First-principles data

According to GGA-PBEsol, Ag1 Ba2 Sb1 [R3m] has a single-crystal elastic constant C13 of 12.82 GPa, a single-crystal elastic constant C33 of 28.32 GPa, a single-crystal elastic constant C44 of 10.52 GPa, a Hill-averaged Poisson ratio of 0.302, a polycrystalline P-wave velocity of 2.509 km/s and a polycrystalline transverse sound velocity of 1.335 km/s.
At the GGA-PBEsol level, Cu1 Hf1 N2 [P3m1] shows a single-crystal elastic constant C13 of 117.2 GPa, a single-crystal elastic constant C33 of 354.9 GPa, a single-crystal elastic constant C44 of 46.37 GPa, a Hill-averaged Poisson ratio of 0.338, a polycrystalline P-wave velocity of 5.577 km/s and a polycrystalline transverse sound velocity of 2.761 km/s.
At the GGA-PBEsol level, LaZr2Ni [P4/mmm] shows a single-crystal elastic constant C13 of 55.46 GPa, a single-crystal elastic constant C33 of 103.1 GPa, a single-crystal elastic constant C44 of 28.05 GPa, a ħω_p (directional average) of 4.151 eV, an intraband plasma energy for polarisation parallel to the basal plane of 4.065 eV and a c-axis Drude plasma frequency of 4.318 eV.
At the GGA-PBEsol level, ordered Cd0.125Zn0.875S0.75Se0.25 [P3m1] shows a single-crystal elastic constant C13 of 44.07 GPa, a single-crystal elastic constant C33 of 135.9 GPa, a single-crystal elastic constant C44 of 24.89 GPa, a Hill-averaged Poisson ratio of 0.318, a polycrystalline P-wave velocity of 4.903 km/s and a polycrystalline transverse sound velocity of 2.531 km/s.
At the GGA-PBEsol level, As1 La2 S1 [P4/mmm] shows a single-crystal elastic constant C13 of 22.35 GPa, a single-crystal elastic constant C33 of 200.7 GPa, a single-crystal elastic constant C44 of 27.75 GPa, a Hill-averaged Poisson ratio of 0.265, a polycrystalline P-wave velocity of 4.815 km/s and a polycrystalline transverse sound velocity of 2.723 km/s.
According to HSE12, YInCO [R-3m] has a single-crystal elastic constant C13 of 83.95 GPa, a single-crystal elastic constant C33 of 233.5 GPa, a single-crystal elastic constant C44 of 64.43 GPa, a Hill-averaged Poisson ratio of 0.257, a polycrystalline P-wave velocity of 6.379 km/s and a polycrystalline transverse sound velocity of 3.646 km/s.
According to GGA-PBEsol, LiLa2CuO2Se2 [P-4m2] has a single-crystal elastic constant C13 of 50.20 GPa, a single-crystal elastic constant C33 of 92.09 GPa, a single-crystal elastic constant C44 of 41.68 GPa, a Hill-averaged Poisson ratio of 0.258, a polycrystalline P-wave velocity of 4.605 km/s and a polycrystalline transverse sound velocity of 2.630 km/s.
At the GGA-PBEsol level, Br2 Cl4 Fr2 Na1 Sc1 [I4/mmm] shows a single-crystal elastic constant C13 of 9.62 GPa, a single-crystal elastic constant C33 of 40.64 GPa, a single-crystal elastic constant C44 of 8.75 GPa, a Hill-averaged Poisson ratio of 0.265, a polycrystalline P-wave velocity of 2.832 km/s and a polycrystalline transverse sound velocity of 1.600 km/s.